Simulation summary

tetragonal Cu₄MnSe₄ (space group I4̄2m) by the RPA on formation and cohesion (on r2SCAN's orbitals) (remark: from α-Mn) -> formation energy by the RPA -0.32 eV per atom
hexagonal TbPt₃Zn₂ (space group P6₃/mmc), (202̄3) surface plane by DFT-r2SCAN -> surface energy 1.53 J/m²
tetragonal Pt₅AgSi (space group P4/mmm), (111) surface plane by DFT-r2SCAN -> work function 5.14 eV
tetragonal Hf₂Si (space group I4/mcm) by DFT-r2SCAN -> density 11.51 g/cm³, energy above competing phases -75 meV/atom, cohesive energy 6.59 eV/atom, states at Fermi level 0.38 per eV per atom [experimental value: density 11.49 g/cm³ (Al2Cu type)]
tetragonal Ag₂CuTaTe₄ (space group P4̄2m), (001) surface plane by r2SCAN+rVV10 -> surface energy 0.48 J/m²
orthorhombic YTaN₂ (space group Pnma) by DFT-r2SCAN -> formation energy -1.63 eV per atom
cubic MnCu₂Ag (space group Fm3̄m) by DFT-r2SCAN -> formation energy 0.08 eV per atom
tetragonal Cr₅GeB₂ (space group I4/mcm) by DFT-PBEsol -> net magnetic moment 0.00 μB per atom
rhombohedral ZnTiF₆ (space group R3̄) by DFT-r2SCAN -> shear modulus 28.9 GPa, Young's modulus 58.6 GPa
monoclinic FeV₂O₆ (space group C2/c) by r2SCAN+U -> volume 13.6 Å³ per atom
rhombohedral MgZrO₃ (space group R3c), (011̄2) surface plane by DFT-r2SCAN (remark: may be polar) -> surface energy 1.89 J/m²
cubic Li₂CuAl (space group F4̄3m) by DFT-r2SCAN -> density 3.19 g/cm³, energy above competing phases 8 meV/atom, cohesive energy 2.83 eV/atom, states at Fermi level 0.31 per eV per atom
orthorhombic TiSn₂ (space group Fddd) by DFT-r2SCAN -> net magnetic moment 0.00 μB per atom
orthorhombic YCu₄Al (space group Cmmm), (130) surface plane by DFT-r2SCAN -> surface energy 1.65 J/m²
monoclinic KCuZnTe₂ (space group Cm) by r2SCAN+rVV10 -> net magnetic moment 0.00 μB per atom
CsCl-type ScCo by DFT-r2SCAN -> shear modulus 67 GPa, Young's modulus 165 GPa
orthorhombic Ba₅As₂O₂ (space group Ima2) by r2SCAN+rVV10 -> shear modulus 17 GPa, Young's modulus 46 GPa
orthorhombic (SOF₃)(AsF₆) (space group Pnma) by diffusion Monte Carlo on cohesion (with LDA's fixed nodes, against r2SCAN+rVV10) -> correction by diffusion Monte Carlo to the cohesive energy -0.07 eV per atom
cubic Ti₃Zn₂O (space group P4₁32), (211) surface plane by DFT-r2SCAN -> work function 3.66 eV
cubic ZrPdSn (space group F4̄3m) by DFT-r2SCAN -> density 8.18 g/cm³, energy above competing phases -164 meV/atom, cohesive energy 5.21 eV/atom [experimental value: density 8.32 g/cm³ (AgAsMg type, powder, X-ray density)]
orthorhombic CaPtGe (space group Pnma), (210) surface plane by DFT-r2SCAN -> work function 3.42 eV
hexagonal RbHgAs (space group P6₃/mmc) by r2SCAN+rVV10 -> net magnetic moment 0.00 μB per atom
orthorhombic In₂AlN₃ (space group Cmc2₁) by DFT-HSE06 -> calculated least direct gap 2.06 eV
Ti3Sn7O20 (space group Cmmm) by DFT-r2SCAN -> formation energy -2.28 eV per atom
Sr2VO(AsO4)2 (space group Cc) by DFT-HSE06 (remark: the magnetic order is undecided) -> largest atomic moment 0.72 μB, magnetisation 0.06 T, lead of parallel spins over the best other order 0.0 meV per magnetic atom
hexagonal Hf₂ReCo₃ (space group P6₃/mmc) by DFT-r2SCAN -> density 13.78 g/cm³, energy above competing phases 42 meV/atom, cohesive energy 6.03 eV/atom, states at Fermi level 0.77 per eV per atom
RaMn2Sb2 (space group P-3m1) by DFT-r2SCAN -> density 6.09 g/cm³, energy above competing phases 84 meV/atom, cohesive energy 3.23 eV/atom
Li2BaTe2 (space group I4/mmm) by DFT-r2SCAN -> formation energy -1.53 eV per atom
Heusler MgNi₂In (space group Fm3̄m) by DFT-r2SCAN -> net magnetic moment 0.00 μB per atom
cubic VCr₃ (space group Fm3̄m) by DFT-r2SCAN -> shear modulus 86 GPa, Young's modulus 206 GPa
orthorhombic NiCrO₄ (space group Cmcm), (111) surface plane by DFT-r2SCAN -> surface energy 0.79 J/m²
monoclinic Ba₂V₃O₉ (space group P2₁) by r2SCAN+U -> density 4.54 g/cm³, energy above competing phases -1 meV/atom